Relaxed structures from a DFT study of the reaction La-O-H* + Ti(OMe)4 → La-O-Ti(OMe)3* + MeOH (next cycle's ligand exchange; following O-H* + LaCp3 → O-La(C5H5)2* + CpH and then O-La(C5H5)2* + H2O → O-La(C5H5)(OH)* + CpH and then O-La(C5H5)(OH)* + H2O → O-La(OH)2* + CpH; the grafted La is bonded to two O and two OH of the surface) on α-cristobalite SiO2(101) with 4.9 single silanols per nm²

They can include metastable forms, forms that only their symmetry keeps from distorting, and reference structures, such as a clean host or a free molecule. Many lattices were held, and may come from another functional. Learned potentials proposed many of the starting structures, and made any amorphous part.

A slab (4 C, 29 H, 1 La, 70 O, 32 Si and 1 Ti atoms), relaxed in r2SCAN+rVV10 with the first 40 atoms held:
137
Lattice="12.8567 0 0 -2.0524 12.6918 0 0 0 27.5" pbc="T T F"
H 7.08 2.814 6
H 3.353 5.987 6
H -0.375 9.16 6
H 8.755 12.333 6
H 1.73 0.184 6.474
H 10.859 3.357 6.474
H 7.132 6.53 6.474
H 3.405 9.703 6.474
O 5.86 1.102 7.332
O 2.133 4.275 7.332
O 11.262 7.448 7.332
O 7.535 10.621 7.332
Si 6.589 2.542 7.355
Si 2.862 5.715 7.355
Si -0.866 8.888 7.355
Si 8.264 12.061 7.355
Si 2.254 0.294 7.843
O 9.266 0.518 7.774
Si 11.383 3.467 7.843
O 5.539 3.691 7.774
Si 7.656 6.64 7.843
O 1.812 6.864 7.774
Si 3.929 9.813 7.843
O 10.942 10.037 7.774
O 0 2.816 7.898
O 9.129 5.989 7.898
O 5.402 9.162 7.898
O 1.675 12.335 7.898
Si 5.232 0.017 8.345
O 2.383 1.84 8.29
Si 1.505 3.19 8.345
O 11.512 5.013 8.29
Si 10.634 6.363 8.345
O 7.785 8.186 8.29
Si 6.907 9.536 8.345
O 4.058 11.358 8.29
O 7.806 2.577 8.414
O 4.078 5.75 8.414
O 0.351 8.923 8.414
O 9.48 12.096 8.414
Si 5.374 4.894 8.848
Si 9.108 1.725 8.854
O 10.412 2.674 8.867
O 6.681 5.845 8.866
Si 1.652 8.065 8.851
O 2.953 9.025 8.866
Si 10.775 11.236 8.854
O -0.772 12.186 8.868
O 5.278 0.617 9.846
O 1.535 3.806 9.836
O 10.679 6.979 9.834
O 6.928 10.186 9.824
O 5.128 4.322 10.333
O 1.468 7.488 10.347
O 10.53 10.66 10.344
O 8.925 1.188 10.372
O 0.077 2.127 11.242
O 9.197 5.316 11.232
O 5.47 8.492 11.203
Si 4.543 0.418 11.263
Si 0.871 3.546 11.282
Si 10.015 6.714 11.277
Si 6.268 9.898 11.26
O 1.685 11.705 11.258
O 3.592 1.67 11.563
O -0.152 4.755 11.605
O 8.993 7.931 11.581
O 5.236 11.101 11.622
Si 9.383 1.405 11.911
Si 5.631 4.515 11.857
Si 1.927 7.7 11.885
Si 11.017 10.83 11.879
O 7.096 3.857 12.011
O -0.368 10.19 12.048
O 3.405 7.101 12.142
O 10.842 0.785 12.19
O 5.788 6.083 12.242
O 2.032 9.27 12.264
Si 1.155 10.622 12.349
O -1.718 12.39 12.283
O 5.691 0.377 12.445
Si 12.411 1.107 12.395
O 9.445 2.944 12.387
O 2.001 3.543 12.435
Si 8.6 4.336 12.381
O 11.158 6.708 12.418
Si 4.956 7.46 12.355
O 7.416 9.899 12.394
Si 8.735 9.019 12.75
Si 5.019 12.243 12.729
O 8.3 0.591 12.824
Si 3.35 2.714 12.813
O 4.593 3.773 12.838
Si -0.355 5.868 12.774
O 0.877 6.921 12.824
O 9.988 10.041 12.85
O 8.698 5.141 13.775
O 5.195 8.176 13.806
O 1.355 11.352 13.778
O -0.191 1.79 13.856
H 6.114 8.172 14.118
O 8.378 8.25 14.138
H 0.73 1.778 14.161
O 3.222 1.922 14.18
H -0.453 4.188 14.225
O -0.499 5.151 14.216
H 8.658 7.321 14.199
O 4.736 11.589 14.21
H 4.766 10.624 14.28
H 7.523 1.827 14.471
H 8.613 4.592 14.627
H 1.333 10.985 14.719
H 6.355 5.796 14.967
O 6.8 1.767 15.106
La 4.723 0.502 15.175
H 9.776 2.024 15.34
H 4.666 5.327 15.271
H 10.567 3.598 15.564
O 8.529 3.627 15.828
C 5.609 5.614 15.75
C 9.766 2.95 15.934
O 1.807 11.393 16.226
H 5.452 6.54 16.311
Ti 6.889 3.028 16.612
O 6.05 4.609 16.63
O 5.234 1.915 17.006
H 9.972 2.696 16.981
H 1.66 10.793 16.959
H 3.93 3.291 17.847
C 4.389 2.321 18.069
H 3.597 1.578 18.227
O 7.563 2.627 18.244
H 8.599 0.904 18.719
H 6.825 0.776 18.804
C 7.681 1.441 18.984
H 4.96 2.419 19
H 7.719 1.681 20.052

A slab (4 C, 29 H, 1 La, 70 O, 32 Si and 1 Ti atoms), relaxed in r2SCAN+rVV10 with the first 40 atoms held:
137
Lattice="12.8567 0 0 -2.0524 12.6918 0 0 0 27.5" pbc="T T F"
H 7.08 2.814 6
H 3.353 5.987 6
H -0.375 9.16 6
H 8.755 12.333 6
H 1.73 0.184 6.474
H 10.859 3.357 6.474
H 7.132 6.53 6.474
H 3.405 9.703 6.474
O 5.86 1.102 7.332
O 2.133 4.275 7.332
O 11.262 7.448 7.332
O 7.535 10.621 7.332
Si 6.589 2.542 7.355
Si 2.862 5.715 7.355
Si -0.866 8.888 7.355
Si 8.264 12.061 7.355
Si 2.254 0.294 7.843
O 9.266 0.518 7.774
Si 11.383 3.467 7.843
O 5.539 3.691 7.774
Si 7.656 6.64 7.843
O 1.812 6.864 7.774
Si 3.929 9.813 7.843
O 10.942 10.037 7.774
O 0 2.816 7.898
O 9.129 5.989 7.898
O 5.402 9.162 7.898
O 1.675 12.335 7.898
Si 5.232 0.017 8.345
O 2.383 1.84 8.29
Si 1.505 3.19 8.345
O 11.512 5.013 8.29
Si 10.634 6.363 8.345
O 7.785 8.186 8.29
Si 6.907 9.536 8.345
O 4.058 11.358 8.29
O 7.806 2.577 8.414
O 4.078 5.75 8.414
O 0.351 8.923 8.414
O 9.48 12.096 8.414
Si 5.372 4.893 8.848
Si 9.109 1.723 8.853
O 10.41 2.678 8.866
O 6.682 5.842 8.866
Si 1.652 8.066 8.851
O 2.953 9.024 8.866
Si 10.776 11.235 8.851
O -0.774 12.187 8.868
O 5.28 0.623 9.843
O 1.532 3.817 9.831
O 10.676 6.981 9.835
O 6.917 10.188 9.824
O 5.12 4.322 10.332
O 1.47 7.486 10.345
O 10.532 10.641 10.333
O 8.946 1.17 10.368
O 0.095 2.136 11.248
O 9.209 5.316 11.24
O 5.488 8.492 11.222
Si 4.559 0.417 11.268
Si 0.88 3.559 11.282
Si 10.017 6.721 11.281
Si 6.266 9.91 11.269
O 1.704 11.702 11.257
O 3.595 1.665 11.568
O -0.147 4.762 11.617
O 8.989 7.928 11.596
O 5.232 11.102 11.646
Si 9.407 1.371 11.908
Si 5.635 4.506 11.853
Si 1.943 7.699 11.879
Si 11.044 10.815 11.859
O 7.105 3.849 11.975
O -0.344 10.17 12.019
O 3.418 7.089 12.126
O 10.879 0.783 12.201
O 5.801 6.072 12.243
O -1.679 12.378 12.24
Si 8.609 4.3 12.349
O 2.056 9.267 12.261
Si 1.173 10.618 12.348
O 5.707 0.388 12.445
Si 12.453 1.092 12.388
O 9.461 2.919 12.37
O 2.017 3.569 12.426
O 11.16 6.723 12.423
Si 4.967 7.449 12.36
O 7.432 9.919 12.388
Si 8.745 9.038 12.748
O 8.352 0.548 12.829
Si 3.352 2.715 12.811
O 4.607 3.76 12.841
Si -0.353 5.885 12.773
O 0.892 6.92 12.821
O 10.013 10.041 12.841
Si 5.029 12.254 12.761
O 8.711 5.077 13.774
O 5.188 8.145 13.823
O 1.345 11.337 13.78
O -0.104 1.731 13.861
H 0.83 1.709 14.129
H 6.105 8.151 14.142
O 3.181 1.93 14.178
O -0.559 5.186 14.221
O 8.386 8.294 14.153
O 4.727 11.57 14.224
H -0.175 4.309 14.329
H 8.705 7.385 14.252
H 4.714 10.602 14.251
H 8.724 4.476 14.546
H 1.383 10.97 14.746
H 8.7 2.211 14.917
H 6.45 5.593 14.911
O 6.684 1.638 15.118
La 4.69 0.492 15.175
H 10.919 2.684 15.309
O 8.865 2.952 15.525
H 4.873 5.022 15.494
C 5.868 5.36 15.811
C 10.186 2.854 16.1
O 1.828 11.283 16.175
H 5.755 6.277 16.4
Ti 6.855 2.599 16.58
H 10.384 3.805 16.592
O 6.517 4.382 16.587
H 10.213 2.049 16.836
H 1.72 10.622 16.859
O 5.136 1.867 17.145
H 8.669 0.089 17.887
O 7.813 1.977 18.017
H 4.221 3.314 18.31
C 4.522 2.262 18.359
C 7.99 0.678 18.518
H 3.634 1.648 18.545
H 7.031 0.141 18.576
H 5.217 2.138 19.198
H 8.415 0.727 19.527

A slab (4 C, 29 H, 1 La, 70 O, 32 Si and 1 Ti atoms), relaxed in r2SCAN+rVV10 with the first 40 atoms held:
137
Lattice="12.8567 0 0 -2.0524 12.6918 0 0 0 27.5" pbc="T T F"
H 7.08 2.814 6
H 3.353 5.987 6
H -0.375 9.16 6
H 8.755 12.333 6
H 1.73 0.184 6.474
H 10.859 3.357 6.474
H 7.132 6.53 6.474
H 3.405 9.703 6.474
O 5.86 1.102 7.332
O 2.133 4.275 7.332
O 11.262 7.448 7.332
O 7.535 10.621 7.332
Si 6.589 2.542 7.355
Si 2.862 5.715 7.355
Si -0.866 8.888 7.355
Si 8.264 12.061 7.355
Si 2.254 0.294 7.843
O 9.266 0.518 7.774
Si 11.383 3.467 7.843
O 5.539 3.691 7.774
Si 7.656 6.64 7.843
O 1.812 6.864 7.774
Si 3.929 9.813 7.843
O 10.942 10.037 7.774
O 0 2.816 7.898
O 9.129 5.989 7.898
O 5.402 9.162 7.898
O 1.675 12.335 7.898
Si 5.232 0.017 8.345
O 2.383 1.84 8.29
Si 1.505 3.19 8.345
O 11.512 5.013 8.29
Si 10.634 6.363 8.345
O 7.785 8.186 8.29
Si 6.907 9.536 8.345
O 4.058 11.358 8.29
O 7.806 2.577 8.414
O 4.078 5.75 8.414
O 0.351 8.923 8.414
O 9.48 12.096 8.414
Si 9.11 1.723 8.843
Si 5.374 4.892 8.844
O 10.408 2.68 8.865
O 6.679 5.845 8.864
Si 1.652 8.063 8.851
O 2.952 9.025 8.866
Si 10.777 11.237 8.852
O -0.772 12.188 8.867
O 5.283 0.631 9.841
O 1.542 3.827 9.826
O 10.664 6.973 9.839
O 6.888 10.182 9.833
O 8.95 1.136 10.338
O 5.144 4.283 10.315
O 1.47 7.467 10.338
O 10.55 10.666 10.347
O 0.105 2.157 11.237
O 1.715 11.699 11.238
Si 4.557 0.422 11.261
Si 0.897 3.576 11.28
O 9.144 5.401 11.312
Si 10.019 6.76 11.301
O 5.496 8.523 11.302
Si 6.269 9.94 11.305
O 3.593 1.662 11.577
O -0.133 4.776 11.616
O 9.045 8.011 11.613
O 5.252 11.141 11.707
Si 5.667 4.494 11.828
Si 9.44 1.399 11.855
Si 1.966 7.682 11.865
Si 11.066 10.861 11.869
O 7.124 3.807 12
O -0.334 10.187 12.044
O 10.893 0.758 12.146
O 3.434 7.059 12.097
O 9.556 2.963 12.218
O 5.838 6.062 12.168
O 2.075 9.259 12.21
O -1.633 12.424 12.246
Si 1.199 10.604 12.318
Si 12.452 1.116 12.369
O 2.038 3.575 12.42
Si 8.632 4.287 12.368
O 11.18 6.731 12.424
Si 4.981 7.418 12.382
O 7.461 9.976 12.399
O 5.686 0.381 12.457
O 8.347 0.663 12.795
Si 3.373 2.731 12.813
O 4.642 3.76 12.83
Si -0.329 5.895 12.778
O 0.907 6.938 12.825
Si 8.775 9.107 12.768
Si 5.056 12.327 12.781
O 10.031 10.125 12.873
O -0.184 1.778 13.847
O 1.428 11.317 13.756
O 8.721 4.895 13.862
O 5.156 7.981 13.89
H 0.735 1.805 14.156
O 3.235 1.967 14.195
H -0.563 4.238 14.244
O -0.467 5.197 14.232
H 6.057 8.122 14.208
O 8.43 8.382 14.184
H 8.803 7.506 14.34
O 4.82 11.838 14.32
H 6.589 2.933 14.463
H 8.783 4.202 14.577
H 1.102 11.095 14.681
H 10.382 0.807 14.888
H 8.045 11.745 14.921
H 5.558 12.096 14.956
La 4.68 0.457 15.14
O 6.444 2.262 15.142
C 7.974 12.669 15.504
O 9.024 2.999 15.684
O 8.676 0.177 15.897
H 11.076 2.815 15.892
H 10.443 4.471 15.995
O 1.274 11.711 16.222
C 10.247 3.429 16.266
Ti 7.809 1.745 16.404
H 8.614 12.578 16.388
H 0.795 11.308 16.946
O 6.223 0.634 16.987
H 10.206 3.338 17.357
H 5.209 11.687 17.731
H 3.443 11.66 17.971
C 4.33 12.303 17.957
O 8.172 2.153 18.124
H 6.515 0.046 18.954
H 6.469 2.494 19.244
C 7.552 2.67 19.27
H 7.727 3.749 19.347
H 7.965 2.185 20.161

A slab (4 C, 29 H, 1 La, 70 O, 32 Si and 1 Ti atoms), relaxed in r2SCAN+rVV10 with the first 40 atoms held:
137
Lattice="12.8567 0 0 -2.0524 12.6918 0 0 0 27.5" pbc="T T F"
H 7.08 2.814 6
H 3.353 5.987 6
H -0.375 9.16 6
H 8.755 12.333 6
H 1.73 0.184 6.474
H 10.859 3.357 6.474
H 7.132 6.53 6.474
H 3.405 9.703 6.474
O 5.86 1.102 7.332
O 2.133 4.275 7.332
O 11.262 7.448 7.332
O 7.535 10.621 7.332
Si 6.589 2.542 7.355
Si 2.862 5.715 7.355
Si -0.866 8.888 7.355
Si 8.264 12.061 7.355
Si 2.254 0.294 7.843
O 9.266 0.518 7.774
Si 11.383 3.467 7.843
O 5.539 3.691 7.774
Si 7.656 6.64 7.843
O 1.812 6.864 7.774
Si 3.929 9.813 7.843
O 10.942 10.037 7.774
O 0 2.816 7.898
O 9.129 5.989 7.898
O 5.402 9.162 7.898
O 1.675 12.335 7.898
Si 5.232 0.017 8.345
O 2.383 1.84 8.29
Si 1.505 3.19 8.345
O 11.512 5.013 8.29
Si 10.634 6.363 8.345
O 7.785 8.186 8.29
Si 6.907 9.536 8.345
O 4.058 11.358 8.29
O 7.806 2.577 8.414
O 4.078 5.75 8.414
O 0.351 8.923 8.414
O 9.48 12.096 8.414
Si 9.11 1.724 8.843
Si 5.374 4.892 8.844
O 10.408 2.681 8.865
O 6.68 5.845 8.865
Si 1.652 8.063 8.851
O 2.951 9.025 8.866
Si 10.777 11.237 8.852
O -0.772 12.188 8.867
O 5.287 0.629 9.842
O 1.539 3.825 9.828
O 10.665 6.974 9.838
O 6.889 10.182 9.833
O 8.951 1.138 10.338
O 5.141 4.284 10.315
O 1.471 7.464 10.337
O 10.549 10.664 10.346
O 0.112 2.153 11.247
O 1.716 11.696 11.235
Si 4.56 0.417 11.261
Si 0.901 3.573 11.286
O 9.157 5.391 11.312
Si 10.024 6.756 11.301
O 5.504 8.516 11.301
Si 6.272 9.935 11.305
O 3.598 1.659 11.578
O -0.129 4.771 11.627
O 9.043 8.001 11.616
O 5.251 11.132 11.713
Si 5.673 4.49 11.825
Si 9.443 1.393 11.856
Si 1.971 7.679 11.864
Si 11.069 10.855 11.868
O 7.131 3.804 11.986
O -0.331 10.18 12.036
O 10.896 0.75 12.142
O 3.439 7.054 12.093
O 9.559 2.955 12.229
O 5.844 6.057 12.171
O 2.081 9.255 12.206
O -1.63 12.417 12.248
Si 1.201 10.598 12.313
Si 12.454 1.108 12.374
O 2.048 3.574 12.42
Si 8.635 4.281 12.367
O 11.186 6.732 12.422
Si 4.985 7.413 12.381
O 7.465 9.972 12.398
O 5.687 0.373 12.459
O 8.35 0.655 12.793
Si 3.381 2.727 12.813
O 4.654 3.754 12.833
Si -0.324 5.896 12.783
O 0.913 6.937 12.828
Si 8.778 9.102 12.768
Si 5.058 12.321 12.784
O 10.036 10.116 12.872
O 1.425 11.308 13.753
O -0.195 1.764 13.855
O 8.715 4.895 13.859
O 5.156 7.977 13.888
H 0.723 1.806 14.166
O 3.244 1.963 14.195
O -0.46 5.209 14.242
H 6.056 8.124 14.206
O 8.434 8.38 14.186
H -0.62 4.259 14.259
H 8.795 7.497 14.334
O 4.825 11.84 14.327
H 6.52 2.976 14.512
H 8.762 4.21 14.582
H 1.095 11.083 14.676
H 10.391 0.889 14.949
H 8.062 11.826 14.908
H 5.56 12.111 14.959
La 4.673 0.442 15.139
O 6.417 2.267 15.158
C 10.026 0.035 15.525
O 8.985 3.043 15.735
O 8.667 0.213 15.898
H 11.03 2.909 16.036
H 10.364 4.555 16.039
O 1.264 11.692 16.215
C 10.175 3.521 16.347
Ti 7.781 1.762 16.425
H 8.596 12.604 16.418
H 0.79 11.289 16.943
O 6.208 0.625 16.994
H 10.089 3.475 17.438
H 5.224 11.707 17.758
H 3.454 11.621 17.944
C 4.32 12.293 17.961
O 8.13 2.154 18.153
H 6.461 0.032 18.965
H 6.41 2.47 19.252
C 7.489 2.663 19.291
H 7.646 3.745 19.368
H 7.899 2.187 20.188

A slab (4 C, 29 H, 1 La, 70 O, 32 Si and 1 Ti atoms), relaxed in r2SCAN+rVV10 with the first 40 atoms held:
137
Lattice="12.8567 0 0 -2.0524 12.6918 0 0 0 27.5" pbc="T T F"
H 7.08 2.814 6
H 3.353 5.987 6
H -0.375 9.16 6
H 8.755 12.333 6
H 1.73 0.184 6.474
H 10.859 3.357 6.474
H 7.132 6.53 6.474
H 3.405 9.703 6.474
O 5.86 1.102 7.332
O 2.133 4.275 7.332
O 11.262 7.448 7.332
O 7.535 10.621 7.332
Si 6.589 2.542 7.355
Si 2.862 5.715 7.355
Si -0.866 8.888 7.355
Si 8.264 12.061 7.355
Si 2.254 0.294 7.843
O 9.266 0.518 7.774
Si 11.383 3.467 7.843
O 5.539 3.691 7.774
Si 7.656 6.64 7.843
O 1.812 6.864 7.774
Si 3.929 9.813 7.843
O 10.942 10.037 7.774
O 0 2.816 7.898
O 9.129 5.989 7.898
O 5.402 9.162 7.898
O 1.675 12.335 7.898
Si 5.232 0.017 8.345
O 2.383 1.84 8.29
Si 1.505 3.19 8.345
O 11.512 5.013 8.29
Si 10.634 6.363 8.345
O 7.785 8.186 8.29
Si 6.907 9.536 8.345
O 4.058 11.358 8.29
O 7.806 2.577 8.414
O 4.078 5.75 8.414
O 0.351 8.923 8.414
O 9.48 12.096 8.414
Si 5.374 4.894 8.849
Si 9.107 1.724 8.854
O 10.412 2.673 8.866
O 6.681 5.845 8.865
Si 1.651 8.065 8.852
O 2.953 9.024 8.866
Si 10.775 11.236 8.854
O -0.772 12.186 8.868
O 5.284 0.616 9.845
O 1.529 3.807 9.835
O 10.685 6.985 9.83
O 6.927 10.185 9.823
O 5.129 4.324 10.334
O 1.469 7.488 10.347
O 10.531 10.659 10.344
O 8.917 1.193 10.374
O 0.082 2.123 11.247
O 9.213 5.308 11.215
O 5.477 8.489 11.207
Si 4.547 0.413 11.261
Si 0.872 3.544 11.285
Si 10.021 6.712 11.273
Si 6.273 9.896 11.262
O 1.693 11.698 11.254
O 3.589 1.662 11.553
O -0.154 4.748 11.617
O 8.995 7.925 11.58
O 5.243 11.1 11.624
Si 9.379 1.406 11.911
Si 5.636 4.509 11.858
Si 1.932 7.699 11.885
Si 11.019 10.827 11.879
O 7.105 3.857 12.001
O -0.365 10.19 12.043
O 3.41 7.1 12.137
O 10.838 0.779 12.176
O 5.787 6.075 12.253
O 2.034 9.268 12.266
Si 1.158 10.621 12.347
O -1.72 12.387 12.284
O 5.691 0.375 12.447
Si 12.405 1.103 12.394
O 9.45 2.945 12.392
O 2.01 3.544 12.429
Si 8.607 4.34 12.369
O 11.165 6.706 12.413
Si 4.962 7.456 12.358
O 7.426 9.899 12.392
Si 5.021 12.242 12.73
O 8.3 0.594 12.829
Si 3.353 2.705 12.803
O 4.605 3.753 12.833
Si -0.348 5.869 12.779
O 0.885 6.918 12.826
Si 8.74 9.013 12.75
O 9.995 10.033 12.85
O 8.711 5.172 13.747
O 5.197 8.168 13.811
O 1.357 11.353 13.775
O -0.222 1.785 13.858
H 6.105 8.124 14.149
O 8.39 8.242 14.138
H 0.696 1.801 14.169
O 3.221 1.909 14.168
H -0.608 4.216 14.243
O -0.464 5.169 14.233
H 8.64 7.303 14.179
O 4.737 11.588 14.21
H 4.796 10.625 14.289
H 7.573 1.732 14.577
H 8.541 4.681 14.614
H 1.321 10.989 14.716
H 4.493 5.761 14.955
La 4.721 0.498 15.174
O 6.807 1.742 15.162
H 9.815 2.404 15.223
H 3.792 4.287 15.661
C 4.467 5.13 15.848
O 8.407 3.786 15.884
C 9.642 3.118 16.041
H 10.459 3.849 16.027
O 5.767 4.677 16.144
O 1.782 11.404 16.23
Ti 6.705 3.198 16.499
H 4.086 5.725 16.685
O 5.089 2.065 16.92
H 9.671 2.569 16.989
H 1.651 10.802 16.964
H 3.923 3.378 18.032
H 3.417 1.674 18.076
C 4.287 2.344 18.053
O 7.245 3.075 18.233
H 8.68 4.558 18.434
H 4.869 2.199 18.969
C 7.961 3.984 19.033
H 7.277 4.689 19.521
H 8.506 3.436 19.808

A slab (4 C, 29 H, 1 La, 70 O, 32 Si and 1 Ti atoms), relaxed in r2SCAN+rVV10 with the first 40 atoms held:
137
Lattice="12.8567 0 0 -2.0524 12.6918 0 0 0 27.5" pbc="T T F"
H 7.08 2.814 6
H 3.353 5.987 6
H -0.375 9.16 6
H 8.755 12.333 6
H 1.73 0.184 6.474
H 10.859 3.357 6.474
H 7.132 6.53 6.474
H 3.405 9.703 6.474
O 5.86 1.102 7.332
O 2.133 4.275 7.332
O 11.262 7.448 7.332
O 7.535 10.621 7.332
Si 6.589 2.542 7.355
Si 2.862 5.715 7.355
Si -0.866 8.888 7.355
Si 8.264 12.061 7.355
Si 2.254 0.294 7.843
O 9.266 0.518 7.774
Si 11.383 3.467 7.843
O 5.539 3.691 7.774
Si 7.656 6.64 7.843
O 1.812 6.864 7.774
Si 3.929 9.813 7.843
O 10.942 10.037 7.774
O 0 2.816 7.898
O 9.129 5.989 7.898
O 5.402 9.162 7.898
O 1.675 12.335 7.898
Si 5.232 0.017 8.345
O 2.383 1.84 8.29
Si 1.505 3.19 8.345
O 11.512 5.013 8.29
Si 10.634 6.363 8.345
O 7.785 8.186 8.29
Si 6.907 9.536 8.345
O 4.058 11.358 8.29
O 7.806 2.577 8.414
O 4.078 5.75 8.414
O 0.351 8.923 8.414
O 9.48 12.096 8.414
Si 9.11 1.724 8.843
Si 5.374 4.892 8.843
O 10.408 2.68 8.865
O 6.68 5.845 8.866
Si 1.653 8.063 8.85
O 2.952 9.025 8.867
Si 10.777 11.238 8.852
O -0.772 12.188 8.868
O 5.285 0.629 9.842
O 1.542 3.826 9.827
O 10.669 6.973 9.839
O 6.887 10.181 9.834
O 8.95 1.137 10.338
O 5.137 4.283 10.314
O 1.469 7.464 10.336
O 10.549 10.665 10.347
O 0.115 2.15 11.244
O 1.716 11.696 11.236
Si 4.559 0.417 11.261
Si 0.903 3.572 11.284
O 9.156 5.391 11.309
Si 10.025 6.754 11.299
O 5.499 8.516 11.301
Si 6.271 9.934 11.307
O 3.593 1.657 11.577
O -0.129 4.769 11.624
O 9.045 8.001 11.611
O 5.252 11.132 11.716
Si 5.67 4.488 11.824
Si 9.442 1.396 11.856
Si 1.967 7.678 11.863
Si 11.065 10.854 11.87
O 7.13 3.805 11.981
O -0.334 10.181 12.04
O 10.895 0.753 12.142
O 3.436 7.053 12.091
O 9.558 2.957 12.229
O 5.839 6.055 12.172
O 2.078 9.255 12.205
Si 1.199 10.598 12.313
O -1.633 12.416 12.253
Si 12.453 1.109 12.373
O 2.049 3.576 12.42
Si 8.633 4.282 12.364
O 11.184 6.728 12.424
Si 4.982 7.412 12.381
O 7.463 9.967 12.4
O 5.686 0.374 12.458
O 8.347 0.658 12.792
Si 3.379 2.725 12.814
O 4.654 3.749 12.832
Si -0.326 5.892 12.782
O 0.91 6.935 12.826
Si 8.776 9.096 12.767
Si 5.056 12.323 12.785
O 10.033 10.114 12.873
O 1.428 11.307 13.754
O -0.19 1.772 13.852
O 8.709 4.9 13.856
O 5.151 7.976 13.889
H 0.728 1.798 14.166
O 3.24 1.962 14.196
O -0.467 5.2 14.238
H 6.051 8.124 14.207
O 8.435 8.365 14.181
H -0.565 4.241 14.255
H 8.79 7.478 14.32
O 4.823 11.844 14.328
H 6.488 2.998 14.54
H 8.76 4.219 14.58
H 1.076 11.088 14.666
H 8.041 11.872 14.824
H 10.4 0.925 14.965
H 5.559 12.123 14.959
La 4.67 0.443 15.148
O 6.397 2.284 15.182
C 10.02 0.045 15.493
O 8.985 3.052 15.745
O 8.665 0.225 15.877
H 10.369 4.566 16.018
H 11.021 2.919 16.106
O 1.238 11.725 16.224
Ti 7.781 1.769 16.424
C 10.162 3.549 16.367
H 8.588 12.552 16.377
H 0.734 11.354 16.949
O 6.226 0.605 16.992
H 10.045 3.551 17.456
H 5.205 11.596 17.585
H 3.457 11.6 17.934
C 4.36 12.221 17.897
O 8.143 2.141 18.154
H 4.569 12.596 18.905
H 6.429 2.276 19.297
C 7.5 2.51 19.342
H 7.611 3.585 19.519
H 7.944 1.97 20.186

A slab (3 C, 25 H, 1 La, 69 O, 32 Si and 1 Ti atoms), relaxed in r2SCAN+rVV10 with the first 40 atoms held:
131
Lattice="12.8567 0 0 -2.0524 12.6918 0 0 0 27.5" pbc="T T F"
H 7.08 2.814 6
H 3.353 5.987 6
H -0.375 9.16 6
H 8.755 12.333 6
H 1.73 0.184 6.474
H 10.859 3.357 6.474
H 7.132 6.53 6.474
H 3.405 9.703 6.474
O 5.86 1.102 7.332
O 2.133 4.275 7.332
O 11.262 7.448 7.332
O 7.535 10.621 7.332
Si 6.589 2.542 7.355
Si 2.862 5.715 7.355
Si -0.866 8.888 7.355
Si 8.264 12.061 7.355
Si 2.254 0.294 7.843
O 9.266 0.518 7.774
Si 11.383 3.467 7.843
O 5.539 3.691 7.774
Si 7.656 6.64 7.843
O 1.812 6.864 7.774
Si 3.929 9.813 7.843
O 10.942 10.037 7.774
O 0 2.816 7.898
O 9.129 5.989 7.898
O 5.402 9.162 7.898
O 1.675 12.335 7.898
Si 5.232 0.017 8.345
O 2.383 1.84 8.29
Si 1.505 3.19 8.345
O 11.512 5.013 8.29
Si 10.634 6.363 8.345
O 7.785 8.186 8.29
Si 6.907 9.536 8.345
O 4.058 11.358 8.29
O 7.806 2.577 8.414
O 4.078 5.75 8.414
O 0.351 8.923 8.414
O 9.48 12.096 8.414
Si 5.373 4.892 8.844
Si 9.11 1.724 8.852
O 10.409 2.679 8.864
O 6.679 5.844 8.865
Si 1.652 8.064 8.851
O 2.952 9.025 8.866
Si 10.777 11.237 8.853
O -0.772 12.187 8.868
O 5.287 0.626 9.84
O 1.533 3.826 9.825
O 10.674 6.982 9.834
O 6.887 10.173 9.835
O 5.123 4.286 10.312
O 1.466 7.481 10.342
O 10.555 10.658 10.346
O 8.958 1.165 10.362
O 0.074 2.167 11.242
Si 4.558 0.438 11.259
Si 0.87 3.584 11.272
O 9.143 5.395 11.268
Si 10.005 6.763 11.284
O 5.47 8.529 11.316
Si 6.257 9.939 11.303
O 1.72 11.712 11.269
O 3.575 1.673 11.536
O -0.148 4.794 11.597
O 9.022 8.01 11.582
O 5.244 11.157 11.672
Si 5.641 4.491 11.827
Si 9.418 1.43 11.893
Si 1.944 7.69 11.875
Si 11.044 10.861 11.876
O 7.105 3.824 11.977
O 3.409 7.065 12.12
O -0.346 10.211 12.075
O 10.871 0.805 12.212
O 5.803 6.059 12.178
O 2.053 9.265 12.237
O -1.671 12.426 12.241
O 9.512 2.992 12.278
Si 1.19 10.617 12.334
Si 12.442 1.132 12.393
O 2.011 3.586 12.414
Si 8.596 4.329 12.357
O 11.15 6.736 12.426
Si 4.958 7.421 12.395
O 7.442 9.967 12.401
O 5.69 0.419 12.452
O 8.323 0.672 12.82
Si 3.342 2.724 12.781
O 4.61 3.75 12.819
Si -0.36 5.898 12.77
O 0.877 6.944 12.823
Si 8.755 9.088 12.759
Si 5.046 12.32 12.768
O 10.013 10.106 12.867
O 8.671 5.049 13.806
O 1.423 11.338 13.785
O -0.115 1.786 13.859
O 5.14 7.968 13.908
H 0.813 1.745 14.143
O 3.186 1.931 14.146
O -0.533 5.179 14.21
H 8.719 7.408 14.24
H 6.038 8.165 14.204
O 8.421 8.324 14.155
H -0.288 4.248 14.264
O 4.781 11.731 14.26
H 8.584 4.433 14.575
H 1.076 11.018 14.64
H 10.511 3.269 14.899
H 5.205 12.192 15.029
H 9.931 1.598 15.075
La 4.7 0.533 15.169
H 5.394 4.831 15.315
C 9.926 2.595 15.529
O 8.597 3.095 15.639
H 3.836 4.041 15.622
O 5.485 2.849 15.941
C 4.866 4.135 15.974
O 6.961 0.678 16.223
O 1.413 11.931 16.406
H 10.401 2.541 16.516
Ti 7.184 2.346 16.587
H 4.866 4.528 16.995
H 1.008 11.549 17.185
O 7.371 2.621 18.358
H 7.22 0.892 19.487
C 7.404 1.967 19.599
H 8.383 2.11 20.068
H 6.64 2.389 20.261
